{"compound": "hafnon (hafnium orthosilicate)", "system": "complex of a vacant O site and an interstitial H atom (Va_O–Hᵢ), charge 0, spin 1/2, about Cs symmetry, nucleus: Hf with 7 O at 2.10 to 2.31 Å and 1 H at 2.33 Å, 3.66 Å from the atom with the most spin", "method": "PBEsol on HSE06 geometries", "remark": "this charge is never the stable one", "net spin on the atom (in its Voronoi cell) [electrons]": 0.188}
{"compound": "the Σ3 (55-7)/(-1-13)[1-10] asymmetric tilt grain boundary in diamond-cubic Ge", "method": "DFT (PBEsol)", "remark": "not checked against measurements; a lower structure may exist; may not be converged; may depend on the cell's size", "work of separation [J/m²]": 1.77}
{"compound": "carbon-depositing step CCCC* → CCC* + C* on the (101̄5) face of ruthenium", "method": "r2SCAN+rVV10//rev-vdW-DF2", "remark": "the same calculation in rev-vdW-DF2 missed its lab check", "activation barrier from the adsorbed reactant [eV]": 1.08}
{"compound": "3-layer stack of GaSe in AbbA BccB AbbA stacking", "system": "stacking written from the bottom layer up, anion sites capitalized", "method": "r2SCAN+rVV10", "lattice constant (fixed at the lone layer's) [Å]": 3.751}
{"compound": "amorphous-phase InGaZnO₄", "system": "In atom (bonded to 5 O; to 6 O without the defect; 2.81 Å from the defect) at an O vacancy holding one H (charge -1; as H on metal; the missing O was bonded to 1 In, 1 Ga and 1 Zn; nearest metals In at 1.5 Å, Ga at 1.6 Å, Ga at 2.6 Å, Ga at 3.5 Å and Ga at 3.6 Å)", "method": "LAK on r2SCAN geometries", "remark": "such values missed their lab check, which had only other elements; a learned potential made the glass; the structure isn't a minimum in HSE06; metals trap two of the electrons, and in HSE06 such forms are almost never as stable as charge +1", "quadrupole coupling C_Q of ¹¹⁵In [MHz]": 309}
{"compound": "(101̄0)-cut slab of B4 (wurtzite, P63mc) AlN with 6 cationic layers and vacuum on both sides", "system": "(2×1) surface cell of 31 Å², 1 NH₃ adsorbed per side", "method": "PBEsol on r2SCAN+rVV10 geometries", "remark": "not checked against measurements", "surface energy (mean of both faces, relative to the crystal and free NH3 at 0 K) [J/m2]": 1.1, "energy relative to the bulk wurtzite (P63mc) phase and free NH3 at 0 K [meV per cation]": 171.0, "energy change from the bare film (per NH3 taken up, negative if favorable) [eV]": -2.478}
{"compound": "zinc-blende Si₀.₅Ge₀.₅", "system": "interstitial C atom (Cᵢ), chemically ordered alloy, most stable configuration at every charge state", "method": "DD-r2SCAN", "remark": "not checked against measurements", "relaxation volume (charge +1, Fermi level at the valence band top) [Å³]": 11.0, "relaxation volume (charge +1, Fermi level at the conduction band bottom) [Å³]": 8.4, "slope of the formation energy with tensile biaxial strain in the (001) plane (charge +1, Fermi level at the valence band top, minimum over orientations) [meV/%]": -155, "slope of the formation energy with tensile biaxial strain in the (001) plane (charge +1, Fermi level at the valence band top, maximum over orientations) [meV/%]": 76, "slope of the formation energy with tensile strain under uniaxial stress along [110] (charge +1, Fermi level at the valence band top, minimum over orientations) [meV/%]": -75, "slope of the formation energy with tensile strain under uniaxial stress along [110] (charge +1, Fermi level at the valence band top, maximum over orientations) [meV/%]": 95}
{"compound": "copper (Cu)", "space_group": "Fm3̄m, No. 225", "system": "Ti_Cu-C_i pair, supercell with 108 lattice sites", "method": "r2SCAN meta-GGA", "remark": "not checked against measurements", "binding energy (of the most stable configuration found, positive if they attract) [eV]": 0.839}
{"compound": "polar Pca2₁ phase of ZrO₂ with 6.25 cat.% Al and compensating vacancies on 1.56% of O sites", "system": "0 GPa, Zr₃₀Al₂O₆₃ quasirandom supercell, single configuration", "method": "r2SCAN meta-GGA", "remark": "not checked against measurements", "mean optical permittivity": 4.91}
{"compound": "dried a-SiO₂ with strained, exposed Si atoms and 1.4 free OH groups per nm²", "system": "N atom (bonded to 3 C, and to Si of the surface) of intact adsorbed NEt3, 0.69 nm⁻² coverage", "method": "r2SCAN on r2SCAN+rVV10 geometries", "remark": "one small patch, and a learned potential made the glass; the surface is metastable, as it has a lower form", "Bader charge of N (ground state) [e]": -1.23, "Bader charge of N (with the core hole, counting its charge) [e]": -1.18, "adsorbate's gain of Bader electrons with the core hole (which overstates the charge transfer)": 0.14}
{"compound": "copper dialuminide (CuAl₂)", "space_group": "I4/mcm, No. 140", "system": "Ir impurity, chemical-potential range limited by precipitation of the pure elements or by vacancies forming spontaneously, without other compounds as competing phases", "method": "r2SCAN meta-GGA", "remark": "this method missed its lab check; this route is in doubt", "equilibrium activation energy of diffusion by Al vacancies, from its most stable site (Cu-rich) [eV]": 2.95, "equilibrium activation energy of diffusion by Al vacancies, from its most stable site (Al-rich) [eV]": 3.92}
{"compound": "SiO₂/Si(001)", "system": "Si atom (bonded to 4 O at 1.57 to 1.85 Å; 0.0 Å from the defect's centre; 3.4 Å into the amorphous SiO2 from the interface) at a Si dangling bond (backed by three O) (charge +1; 3.4 Å into the amorphous SiO2 from the interface) in a stack", "method": "HSE06 ΔSCF", "remark": "atoms' shifts narrowly missed their lab check; one small model of the interface; the frozen core made Si's shifts 12% too large in test molecules; includes this model's interface dipole", "core-level Si 2p binding-energy shift (relative to the mean line inside the Si without the defect) [eV]": 5.77}
{"compound": "the gas-phase reaction Hf(SiMe3)4 → Hf(SiMe3)3 + SiMe3", "method": "a collision-limit estimate on PBE0-D3(BJ)", "remark": "not checked against measurements", "log10 of an upper bound on the high-pressure rate constant in s⁻¹ (200 °C)": -8.0, "log10 of an upper bound on the high-pressure rate constant in s⁻¹ (300 °C)": -3.1, "log10 of an upper bound on the high-pressure rate constant in s⁻¹ (400 °C)": 0.4}
{"compound": "elemental silicon (Si)", "system": "complex of a substitutional Ge atom and an interstitial C atom (Ge_Si–Cᵢ), charge 0, Cs symmetry, local vibrational mode: the highest of 2", "method": "r2SCAN meta-GGA", "harmonic wavenumber [cm-1]": 957, "harmonic wavenumber (64-site cell, one k-point) [cm-1]": 974, "harmonic wavenumber (¹³C in place of ¹²C at the defect's C) [cm-1]": 927}
{"compound": "free-standing ZrO₂(111) (cubic P4̄3m parent phase, thickness of 5 cation layers)", "system": "clean slab with symmetry constraints", "method": "PBEsol on r2SCAN+rVV10 geometries", "remark": "not checked against measurements; keeps its phase only while its symmetry is held", "surface energy (mean of both faces) [J/m2]": 1.1, "energy relative to the bulk monoclinic (P21/c) phase [meV per cation]": 419.3, "magnitude of the difference between its faces' vacuum levels [eV]": 0.07}
{"compound": "a-In-Ga-Zn-O (In:Ga:Zn = 2:1:1) containing an H_i defect", "system": "simulation cell of 171 atoms, sample ID 6", "method": "r2SCAN meta-GGA", "remark": "a learned potential made the glass; not checked against measurements; the RPA puts such levels lower in energy; the trap may ionise in a larger cell", "transition level below conduction band (+1/-1, between each charge's most stable site) [eV]": -1.13}